Computed values

DFT (r2SCAN) gives neptunium(VI) oxide in I4/mcm, no. 140 an energy by which FM order is favored over the best competing order of -22 meV per magnetic atom.

DFT (r2SCAN) predicts that Cr3AlB4 in Pmmm (remark: the magnetic order is undecided) has an energy by which FM order is favored over the best competing order of -1 meV per magnetic atom.

DFT (r2SCAN) predicts that ThCo2GaGe in I4mm has an energy by which FM order is favored over the best competing order of -32 meV per magnetic atom.

r2SCAN+U predicts that BaFeO3 in R3m, no. 160 has an energy by which FM order is favored over the best competing order of -63 meV per magnetic atom.

DFT (r2SCAN) gives NpCdSn2 in P4/mmm, no. 123 an energy by which FM order is favored over the best competing order of -85 meV per magnetic atom.

DFT (r2SCAN) gives UGaSi in Imma, no. 74 an energy by which FM order is favored over the best competing order of -18 meV per magnetic atom.

DFT (r2SCAN) gives Ni2RhPt2 in I4mm an energy by which FM order is favored over the best competing order of 5 meV per magnetic atom.

DFT (r2SCAN) predicts that Co2TaSn in Fm-3m, no. 225 has an energy by which FM order is favored over the best competing order of 44 meV per magnetic atom.